r2SCAN+rVV10 gives the band of the Si-H stretch of SiH bonded to three Si (one mode per cell) at the reacting site after the step Si-H* + HfCp(NMe2)3 → Si-Hf(C5H5)(NMe2)2* + HNMe2 on Si(100)-(2×1)-H phase with all dimers doubly occupied as H–Si–Si–H (cell area 1.2 nm²) (remark: not checked against measurements; this method's intensities are noisy on Si and Ge, and weak ones by twofold or more; the product may have lower forms) an IR intensity per cell with the field normal to the surface of 15 km/mol.

PBEsol gives the band of the skeletal bend at C bonded to three C and N (mixed with the C-C stretch of CH3 bonded to C; rock of CH3 bonded to C; the highest in wavenumber of 3 such; 5 modes per cell) at the reacting site after the step O-H* + Mo(NtBu)2(NMe2)2 → O-Mo(NtBu)2(NMe2)* + HNMe2 on α-cristobalite SiO2(101) with 4.9 single silanols per nm² (1.6 nm² cell) (remark: not checked against measurements; the product may have lower forms) an IR intensity per cell with the field normal to the surface of 14 km/mol.

PBEsol gives the band of the bend of NH bonded to two Si (2 modes per cell) at the reacting site before the step Mo(CO)6 → Mo(CO)5* + CO on β-Si3N4(0001) (NH2: 6.0 nm⁻², NH: 6.0 nm⁻²) (cell area 1.5 nm²) (remark: not checked against measurements) an IR intensity per cell with the field normal to the surface of 17 km/mol.

PBEsol predicts that the band of the O-H stretch of weakly hydrogen-bonded OH bonded to three Mg and Mo (2 modes per cell) at the reacting site after the step O-H* + MoO2Cl2 → O-MoO2Cl* + HCl on hydroxylated MgO(111), with 13.1 bridging OH per nm² (cell area 0.9 nm²) (remark: not checked against measurements; the product may have lower forms; rough, from few k-points) has an IR intensity per cell summed over both in-plane directions of 150 km/mol.

r2SCAN+rVV10 predicts that the band of the antisymmetric Ru-S stretch of S bonded to C and three Ru (one mode per cell) at the reacting site after the step EtSH → SEt* + H* (EtSH dissociates at a bond to H) on bare Ru(0001) (1.0 nm² cell) (remark: not checked against measurements; the product may have lower forms) has an IR intensity per cell with the field normal to the surface of 0.0 km/mol.

PBEsol gives the band of the bend of NH bonded to Al and Hf (mixed with the symmetric N-C stretch of CH3 bonded to N; the higher in wavenumber of 2 such; one mode per cell) at the reacting site after the step N-H* + Hf(NMe2)4 → N-Hf(NMe2)3* + HNMe2 on AlN(10-10) fully covered with Al–NH2 and N–H groups (one adsorbate per top-layer Al or N) (cell area 0.9 nm²) (remark: not checked against measurements; the product may have lower forms) an IR intensity per cell with the field normal to the surface of 88 km/mol.

PBEsol predicts that the band of the umbrella of CH3 bonded to N (2 modes per cell) at the reacting site after the step Ge-H* + SiMe3(NMe2) → Ge-NMe2* + SiHMe3 on Ge(100)-(2×1)-H phase with all dimers doubly occupied as H–Ge–Ge–H (cell area 1.3 nm²) (remark: not checked against measurements; the product may have lower forms) has an IR intensity per cell with the field normal to the surface of 2.7 km/mol.

rev-vdW-DF2 gives the band of the O-H stretch of OH bonded to Ta (3 modes per cell) on Ta2O5 (amorphous, surface OH: 4.7 nm⁻²) (cell area 1.3 nm²) (remark: not checked against measurements; one small patch, and a learned potential made the glass) an IR intensity per cell with the field normal to the surface of 180 km/mol.

r2SCAN+rVV10 gives the band of the Hf-O stretch of O bonded to two Al and Hf (mixed with the skeletal bend at Al bonded to six O; Al-O stretch of O bonded to two Al and Hf; one mode per cell) at the reacting site before the step O-HfCl3* + H2O → O-HfCl2(OH)* + HCl (earlier: HfCl4 binds at O-H and loses Cl as HCl) on hydroxylated α-Al2O3(0001) (15.3 bridging OH/nm²) (cell area 1.4 nm²) (remark: not checked against measurements) an IR intensity per cell with the field normal to the surface of 120 km/mol.

PBEsol gives the band of the bend of OH bonded to three Zn (the lower in wavenumber of 2 such; one mode per cell) at the reacting site before the step O-H* + SiMe3(NMe2) → O-SiMe3* + HNMe2 on hydroxylated (0001)-oriented wurtzite ZnO surface with 5.6 × 10¹⁴ bridging OH/cm² (cell area 1.1 nm²) (remark: not checked against measurements; the slab has an unscreened polarization field; less sure, as it couples to atoms that were held) an IR intensity per cell with the field normal to the surface of 0.0 km/mol.

rev-vdW-DF2 predicts that the band of the bend of OH bonded to two Hf (the highest in wavenumber of 5 such; one mode per cell) at the reacting site after the step O-H* + HfBr4 → O-HfBr3* + HBr on hydroxylated (-111) surface of monoclinic HfO2 with 2.3 terminal OH/nm² and 2.3 bridging OH/nm² (cell area 1.3 nm²) (remark: not checked against measurements; the product may have lower forms) has an IR intensity per cell with the field normal to the surface of 0.5 km/mol.

r2SCAN+rVV10 predicts that the band of the bend of CH bonded to three C (2 modes per cell) at the reacting site before the step C-H* + HfCl4 → C-HfCl3* + HCl on H-terminated diamond(111) (one H per surface C atom) (cell area 0.9 nm²) (remark: not checked against measurements) has an IR intensity per cell with the field normal to the surface of 0.0 km/mol.

PBEsol gives the band of the Ge-H stretch of GeH bonded to Ge and two Si (one mode per cell) at the reacting site before the step Si-H* + MoO2Cl2 → Si-MoO2Cl* + HCl on hydrogen-covered (100) face of Si0.5Ge0.5 (2×1 phase, one H bound to each dimer atom) (cell area 1.2 nm²) (remark: not checked against measurements; one random arrangement of the alloy) an IR intensity per cell with the field normal to the surface of 14 km/mol.